DFT results

formula, system, functional, remark, result
Si₃N₄ capped with SiO₂, "Si dangling bond (backed by two N and one O) with added O (charge 0; spin moment 1 μB; at the interface; nearest its centre are O at 0.8 Å, Si at 0.8 Å and N at 2.1 Å) in a stack", PBEsol on HSE06 geometries, atoms' shifts narrowly missed their lab check; one small model of the interface; a lower structure may be missing, initial-state O 1s binding-energy shift caused by the defect (one atom 2.9 Å from the defect's centre) -0.17 eV; initial-state Si 2p binding-energy shift caused by the defect (one atom 3.0 Å from the defect's centre) 0.05 eV; initial-state O 1s binding-energy shift caused by the defect (one atom 3.1 Å from the defect's centre) -0.22 eV; initial-state Si 2p binding-energy shift caused by the defect (one atom 3.1 Å from the defect's centre) -0.05 eV; initial-state O 1s binding-energy shift caused by the defect (one atom 3.3 Å from the defect's centre) -0.14 eV; initial-state Si 2p binding-energy shift caused by the defect (one atom 3.4 Å from the defect's centre) -0.21 eV
monoclinic HfO2(010) between Mo(110) electrodes with 5.6 more O per nm², "H on O's site (1.8 Å into the monoclinic HfO2(010) from the electrode's outer plane; nearest its centre are H at 0.0 Å, Mo at 1.8 Å and Hf at 2.1 Å) in a stack", PBEsol on r2SCAN geometries, atoms' shifts narrowly missed their lab check; one small model of the interface, "initial-state O 1s binding-energy shift caused by the defect (one atom 3.0 Å from the defect's centre, the lower in value of 2 sorts there) 0.03 eV; initial-state O 1s binding-energy shift caused by the defect (one atom 3.0 Å from the defect's centre, the higher in value of 2 sorts there) 0.15 eV; initial-state Mo 3d binding-energy shift caused by the defect (one atom 3.0 Å from the defect's centre) -0.01 eV; initial-state Mo 3d binding-energy shift caused by the defect (one atom 3.1 Å from the defect's centre) 0.03 eV; initial-state O 1s binding-energy shift caused by the defect (one atom 3.3 Å from the defect's centre) 0.04 eV; initial-state Mo 3d binding-energy shift caused by the defect (mean over 2 atoms 3.5 Å from the defect's centre) -0.04 eV"
GaN/SiO₂ heterostructure formed on the polar surfaces of GaN, "N vacancy (charge +3; 1.3 Å into the GaN from the interface at the Ga face (0001) of GaN; nearest its centre are O at 0.2 Å, Ga at 1.8 Å and Ga at 2.0 Å) in a stack", PBEsol on HSE06 geometries, atoms' shifts narrowly missed their lab check; one small model of the interface; includes a wider rearrangement of the stack; atoms move off their sites, initial-state O 1s binding-energy shift caused by the defect (one atom 0.2 Å from the defect's centre) 3.82 eV; initial-state Ga 2p binding-energy shift caused by the defect (one atom 1.8 Å from the defect's centre) 1.78 eV; initial-state Ga 2p binding-energy shift caused by the defect (one atom 2.0 Å from the defect's centre) 1.94 eV; initial-state Ga 2p binding-energy shift caused by the defect (one atom 2.1 Å from the defect's centre) 1.42 eV; initial-state Ga 2p binding-energy shift caused by the defect (one atom 2.2 Å from the defect's centre) 1.21 eV; initial-state O 1s binding-energy shift caused by the defect (one atom 2.4 Å from the defect's centre) 1.23 eV
nitrided SiO₂ layer on the basal faces of 4H-SiC, "O vacancy (charge 0; 3.4 Å into the amorphous SiO2 from the interface at the C face (000-1) of 4H-SiC; nearest its centre are Si at 1.2 Å, Si at 1.4 Å and O at 2.2 Å) in a stack", PBEsol on HSE06 geometries, atoms' shifts narrowly missed their lab check; one small model of the interface, "initial-state O 1s binding-energy shift caused by the defect (one atom 2.5 Å from the defect's centre, the higher in value of 2 sorts there) 0.03 eV; initial-state O 1s binding-energy shift caused by the defect (one atom 2.6 Å from the defect's centre) -0.04 eV; initial-state O 1s binding-energy shift caused by the defect (one atom 3.2 Å from the defect's centre) 0.07 eV; initial-state O 1s binding-energy shift caused by the defect (one atom 3.3 Å from the defect's centre) 0.00 eV; initial-state Si 2p binding-energy shift caused by the defect (one atom 3.3 Å from the defect's centre) 0.06 eV; initial-state Si 2p binding-energy shift caused by the defect (one atom 3.4 Å from the defect's centre) 0.02 eV"
amorphous HfO2 on amorphous InGa3Zn2O8, "O vacancy with 2 N in place of 2 O beside it (charge 0; 0.2 Å into the amorphous InGa3Zn2O8 from the interface; nearest its centre are N at 1.2 Å, Ga at 1.2 Å and Hf at 1.8 Å) in a stack", PBEsol on HSE06 geometries, atoms' shifts narrowly missed their lab check; one small model of the interface; includes a wider rearrangement of the stack; atoms move off their sites, initial-state O 1s binding-energy shift caused by the defect (one atom 4.6 Å from the defect's centre) -0.31 eV
film of SiO₂ on (001) Si₀.₅Ge₀.₅ fully strained to Si, "O dangling bond (backed by one Si) (charge -1; 5.5 Å into the amorphous SiO2 from the interface; nearest its centre are O at 0.0 Å, Si at 1.5 Å and O at 2.7 Å) in a stack", PBEsol on HSE06 geometries, atoms' shifts narrowly missed their lab check; one small model of the interface; the alloy is an ordered stand-in, "initial-state O 1s binding-energy shift caused by the defect (one atom 3.1 Å from the defect's centre, the lower in value of 2 sorts there) -1.04 eV; initial-state O 1s binding-energy shift caused by the defect (one atom 3.1 Å from the defect's centre, the higher in value of 2 sorts there) -0.85 eV; initial-state Si 2p binding-energy shift caused by the defect (one atom 3.4 Å from the defect's centre) -1.03 eV; initial-state Si 2p binding-energy shift caused by the defect (one atom 3.5 Å from the defect's centre) -0.82 eV; initial-state Si 2p binding-energy shift caused by the defect (one atom 3.6 Å from the defect's centre, the lower in value of 2 sorts there) -0.97 eV; initial-state Si 2p binding-energy shift caused by the defect (one atom 3.6 Å from the defect's centre, the higher in value of 2 sorts there) -0.90 eV"
a-Al₂O₃/a-InGaZn₄O₇ stack, "O vacancy (charge +2; 1.4 Å into the amorphous InGaZn4O7 from the interface; nearest its centre are O at 2.1 Å, In at 2.3 Å and In at 2.4 Å) in a stack", PBEsol on HSE06 geometries, atoms' shifts narrowly missed their lab check; one small model of the interface, "initial-state O 1s binding-energy shift caused by the defect (one atom 2.1 Å from the defect's centre) 0.78 eV; initial-state In 3d binding-energy shift caused by the defect (one atom 2.3 Å from the defect's centre) 0.67 eV; initial-state In 3d binding-energy shift caused by the defect (one atom 2.4 Å from the defect's centre) 0.58 eV; initial-state Zn 2p binding-energy shift caused by the defect (one atom 2.6 Å from the defect's centre, the lower in value of 2 sorts there) 0.90 eV; initial-state Zn 2p binding-energy shift caused by the defect (one atom 2.6 Å from the defect's centre, the higher in value of 2 sorts there) 1.17 eV; initial-state O 1s binding-energy shift caused by the defect (one atom 2.6 Å from the defect's centre) 1.00 eV"
SiO₂ on unstrained Si₀.₂₅Ge₀.₇₅(001), "Ge dangling bond (backed by two Si and one Ge) (charge -1; 0.9 Å into the Si0.25Ge0.75 from the interface; nearest its centre are Ge at 0.0 Å, Si at 2.4 Å and Si at 2.5 Å) in a stack", PBEsol on HSE06 geometries, atoms' shifts narrowly missed their lab check; one small model of the interface; the alloy is an ordered stand-in, initial-state O 1s binding-energy shift caused by the defect (one atom 3.3 Å from the defect's centre) -0.23 eV; initial-state O 1s binding-energy shift caused by the defect (one atom 3.4 Å from the defect's centre) -0.27 eV; initial-state Si 2p binding-energy shift caused by the defect (one atom 3.6 Å from the defect's centre) -0.33 eV; initial-state Si 2p binding-energy shift caused by the defect (one atom 3.8 Å from the defect's centre) -0.32 eV; initial-state Ge 2p binding-energy shift caused by the defect (mean over 2 atoms 3.9 Å from the defect's centre) -0.33 eV; initial-state Si 2p binding-energy shift caused by the defect (one atom 3.9 Å from the defect's centre) -0.22 eV
HfO₂/GaN(0001) interface, "O vacancy (charge +2; 2.5 Å into the amorphous HfO2 from the interface at the Ga face (0001) of GaN; nearest its centre are O at 2.1 Å, O at 2.1 Å and O at 2.3 Å) in a stack", PBEsol on HSE06 geometries, atoms' shifts narrowly missed their lab check; one small model of the interface, "initial-state O 1s binding-energy shift caused by the defect (one atom 2.1 Å from the defect's centre, the lower in value of 2 sorts there) 0.48 eV; initial-state O 1s binding-energy shift caused by the defect (one atom 2.1 Å from the defect's centre, the higher in value of 2 sorts there) 0.73 eV; initial-state O 1s binding-energy shift caused by the defect (one atom 2.3 Å from the defect's centre) 0.73 eV; initial-state Hf 4f binding-energy shift caused by the defect (one atom 2.3 Å from the defect's centre) 0.80 eV; initial-state Hf 4f binding-energy shift caused by the defect (mean over 2 atoms 2.5 Å from the defect's centre) 0.27 eV; initial-state O 1s binding-energy shift caused by the defect (one atom 2.5 Å from the defect's centre) 0.53 eV"
TiN(001)–amorphous Ta₂O₅–TiN(001) junction with O added at an areal density of 5.2 nm⁻², "Al on Ti's site (0.3 Å outside the electrode's outer plane; nearest its centre are Al at 0.0 Å, O at 1.8 Å and N at 2.1 Å) in a stack", PBEsol on r2SCAN geometries, atoms' shifts narrowly missed their lab check; one small model of the interface, "initial-state O 1s binding-energy shift caused by the defect (one atom 1.8 Å from the defect's centre) -0.47 eV; initial-state N 1s binding-energy shift caused by the defect (mean over 4 atoms 2.1 Å from the defect's centre) -0.21 eV; initial-state N 1s binding-energy shift caused by the defect (one atom 2.5 Å from the defect's centre) -0.13 eV; initial-state Ti 2p binding-energy shift caused by the defect (one atom 2.9 Å from the defect's centre) 0.05 eV; initial-state Ti 2p binding-energy shift caused by the defect (one atom 3.0 Å from the defect's centre, the lower in value of 2 sorts there) -0.09 eV; initial-state Ti 2p binding-energy shift caused by the defect (one atom 3.0 Å from the defect's centre, the higher in value of 2 sorts there) -0.03 eV"
amorphous SiO2 on amorphous InGaZnO4 (model 2), "O vacancy with added 2 H (charge +2; 1.1 Å into the amorphous SiO2 from the interface; nearest its centre are H at 1.3 Å, In at 1.4 Å and O at 1.6 Å) in a stack", PBEsol on HSE06 geometries, atoms' shifts narrowly missed their lab check; one small model of the interface, "initial-state O 1s binding-energy shift caused by the defect (one atom 2.6 Å from the defect's centre) 1.60 eV; initial-state O 1s binding-energy shift caused by the defect (one atom 3.1 Å from the defect's centre, the lower in value of 2 sorts there) 0.97 eV; initial-state O 1s binding-energy shift caused by the defect (one atom 3.1 Å from the defect's centre, the higher in value of 2 sorts there) 1.53 eV; initial-state O 1s binding-energy shift caused by the defect (one atom 3.3 Å from the defect's centre) 0.72 eV; initial-state O 1s binding-energy shift caused by the defect (one atom 3.4 Å from the defect's centre) 2.03 eV; initial-state O 1s binding-energy shift caused by the defect (one atom 3.6 Å from the defect's centre) 1.01 eV"
monoclinic HfO2(001) on amorphous SiO2, "interstitial H (charge -1; 0.5 Å into the amorphous SiO2 from the interface; nearest its centre are H at 0.0 Å, Si at 1.5 Å and Hf at 2.1 Å) in a stack", PBEsol on HSE06 geometries, atoms' shifts narrowly missed their lab check; one small model of the interface, "initial-state O 1s binding-energy shift caused by the defect (one atom 3.0 Å from the defect's centre, the lower in value of 2 sorts there) -0.51 eV; initial-state O 1s binding-energy shift caused by the defect (one atom 3.0 Å from the defect's centre, the higher in value of 2 sorts there) -0.32 eV; initial-state Si 2p binding-energy shift caused by the defect (one atom 3.0 Å from the defect's centre) -0.28 eV; initial-state O 1s binding-energy shift caused by the defect (one atom 3.3 Å from the defect's centre) -0.43 eV"